First-principles data

- MgH2 (magnesium hydride) (Pa-3, #205): PET-MAD-S 1.6 (machine-learned potential) relative energy (rutile phase = 0) 26.01 meV/atom
- RhO2 (I41/amd): r²SCAN (remark: doubtful: it includes the strain energy of another functional's geometry) relative energy (rutile phase = 0) 238.5 meV/atom
- fluorite ruthenium dioxide: LDA (remark: doubtful: it includes the strain energy of another functional's geometry) relative energy (rutile phase = 0) 151.7 meV/atom
- rutile magnesium fluoride, starting from orthorhombic Pnnm: PET-MAD-S 1.6 (machine-learned potential) relative energy (rutile phase = 0) 0.000 meV/atom